Simulation summary

Formula	Method	Remark	Result
tetragonal Nb₃Si₂ (111)/B2 HoMg (100) junction	r2SCAN+rVV10	-	work of separation per unit area 3.05 J/m^2; smallest cross-interface atomic separation 2.77 angstrom; V_CPD 1.33 eV
rutile IrO₂ (100)/orthorhombic TiSi (001) junction	r2SCAN+rVV10	-	work of separation per unit area 3.90 J/m^2; smallest cross-interface atomic separation 1.70 angstrom; V_CPD 2.31 eV
P21/m Zn3Mo2O9(001) on I41/a BaWO4(112)	r2SCAN+rVV10	-	work of separation per unit area 1.03 J/m^2; smallest cross-interface atomic separation 1.95 angstrom; interfacial dipole 1.16 eV
R32 Ni3Se2(01-12) on P6/mmm TaB2(10-11), fit 2	r2SCAN+rVV10	-	work of separation per unit area 1.63 J/m^2; smallest cross-interface atomic separation 1.94 angstrom; V_CPD 0.406 eV
trigonal SrMg₂Sb₂ (101̄1)/fluorite CaF₂ (110) junction	r2SCAN+rVV10	-	work of separation per unit area 0.676 J/m^2; smallest cross-interface atomic separation 1.94 angstrom; interfacial dipole 1.82 eV
cubic YH₂ (110)/rhombohedral NaYS₂ (101̄4) junction	r2SCAN+rVV10	this method failed a lab check: work of separation	work of separation per unit area 0.848 J/m^2
rock-salt LiF (100)/orthorhombic LiC (101) junction	r2SCAN+rVV10	-	work of separation per unit area 0.318 J/m^2; smallest cross-interface atomic separation 2.01 angstrom; interfacial dipole -0.293 eV
rock-salt MgO (100)/tetragonal CdSnP₂ (100) junction	r2SCAN+rVV10	-	work of separation per unit area 0.247 J/m^2; smallest cross-interface atomic separation 2.89 angstrom; interfacial dipole -0.225 eV
R-3m PtTe(0001) on Fm-3m SrCl2(110)	r2SCAN+rVV10	this method failed a lab check: work of separation	work of separation per unit area 0.306 J/m^2
cubic Ca (111)/trigonal PtSe₂ (0001) junction	r2SCAN+rVV10	-	work of separation per unit area 1.92 J/m^2; smallest cross-interface atomic separation 2.83 angstrom; V_CPD -1.77 eV
tetragonal AgYTe₂ (001)/cubic KHgF₃ (100) junction	r2SCAN+rVV10	-	work of separation per unit area 2.00 J/m^2; smallest cross-interface atomic separation 2.08 angstrom; interfacial dipole 0.533 eV
tetragonal ZrAl₃ (001)/orthorhombic Cu₃Sn (001) junction	r2SCAN+rVV10	-	work of separation per unit area 2.37 J/m^2; smallest cross-interface atomic separation 2.65 angstrom; V_CPD -0.386 eV
P63/mmc BN(0001) on I-42d CuGaSe2(101)	r2SCAN+rVV10	-	work of separation per unit area 0.237 J/m^2; smallest cross-interface atomic separation 3.14 angstrom; interfacial dipole -0.220 eV
rhombohedral GeTe (112̄0)/A-type Nd₂O₃ (011̄1) junction	r2SCAN+rVV10	-	work of separation per unit area 0.756 J/m^2; smallest cross-interface atomic separation 1.85 angstrom; interfacial dipole 1.10 eV
Fm-3m NbN(100) on Fm-3m Cs2ZrCl6(100)	r2SCAN+rVV10	this method failed a lab check: work of separation	work of separation per unit area 0.312 J/m^2
GaSe (0001) (P6₃/mmc)/cubic BeSe (111)A junction	r2SCAN+rVV10	-	work of separation per unit area 0.331 J/m^2; smallest cross-interface atomic separation 3.00 angstrom; interfacial dipole -0.539 eV
In(101) on Nb2O5(111) (B-type pentoxide structure)	r2SCAN+rVV10	this method failed a lab check: a work of adhesion's change between two substrates	interface separation energy 0.490 J/m^2; W_ad (capped at 2γ_metal) 0.489 J/m^2; contact angle 93.1 degrees
rhombohedral Tl₂O (0001)/tetragonal MgF₂ (100) junction	r2SCAN+rVV10	-	work of separation per unit area 0.224 J/m^2; smallest cross-interface atomic separation 3.22 angstrom; interfacial dipole -0.294 eV
cubic ZrN (100)/enargite-type Cu₃PSe₄ (110) junction	r2SCAN+rVV10	this method failed a lab check: work of separation	work of separation per unit area 1.09 J/m^2
cubic InP (100)/tetragonal BaWO₄ (001) junction	r2SCAN+rVV10	-	work of separation per unit area 0.797 J/m^2; smallest cross-interface atomic separation 2.37 angstrom; interfacial dipole 0.992 eV
B2 PrMg (110)/cubic La₂O₃ (110) junction	r2SCAN+rVV10	this method failed a lab check: work of separation	work of separation per unit area 1.34 J/m^2
I4/mmm Ba4As2O(001) on Pmc21 AlInN2(010) [wurtzite (10-10)]	r2SCAN+rVV10	-	work of separation per unit area 1.96 J/m^2; smallest cross-interface atomic separation 2.51 angstrom; interfacial dipole -1.80 eV
cubic NaBr (110)/monoclinic InGa₃N₄ (010) [wurtzite (11-20)] junction	r2SCAN+rVV10	-	work of separation per unit area 0.623 J/m^2; smallest cross-interface atomic separation 2.29 angstrom; interfacial dipole -1.06 eV
rhombohedral LaCuO₃ (112̄0)/fcc Au (111) junction	r2SCAN+rVV10	-	work of separation per unit area 1.37 J/m^2; smallest cross-interface atomic separation 2.12 angstrom; V_CPD 0.861 eV
orthorhombic Ca₃AsN (001)/tetragonal SnO₂ (110) junction, coincidence cell 2	r2SCAN+rVV10	-	work of separation per unit area 1.56 J/m^2; smallest cross-interface atomic separation 2.26 angstrom; interfacial dipole -3.65 eV
P3121 BaZnO2(0001) on R-3m Sb2Te3(0001)	r2SCAN+rVV10	-	work of separation per unit area 0.604 J/m^2; smallest cross-interface atomic separation 2.04 angstrom; interfacial dipole -0.585 eV
F-43m AlSb(110) on P42/mnm SnO2(101), fit 2	r2SCAN+rVV10	-	work of separation per unit area 1.84 J/m^2; smallest cross-interface atomic separation 1.75 angstrom; interfacial dipole -0.599 eV
F-43m BP(110) on P-1 CaGe2O5(100)	r2SCAN+rVV10	-	work of separation per unit area 1.15 J/m^2; smallest cross-interface atomic separation 1.43 angstrom; interfacial dipole -0.522 eV
wolframite InNbO₄ (010)/rhombohedral IrF₃ (011̄2) junction	r2SCAN+rVV10	-	work of separation per unit area 1.77 J/m^2; smallest cross-interface atomic separation 2.07 angstrom; interfacial dipole -1.71 eV
hexagonal NbB₂ (0001)/orthorhombic CaSO₄ (001) junction	r2SCAN+rVV10	this method failed a lab check: work of separation	work of separation per unit area 0.728 J/m^2
cubic MnS (100)/chalcopyrite AgAlTe₂ (110) junction	r2SCAN+rVV10	-	work of separation per unit area 0.302 J/m^2; smallest cross-interface atomic separation 2.34 angstrom; interfacial dipole -0.527 eV
chalcopyrite MgGeAs₂ (110)/cubic GaAs (110) junction	r2SCAN+rVV10	-	work of separation per unit area 1.57 J/m^2; smallest cross-interface atomic separation 2.41 angstrom; interfacial dipole -0.244 eV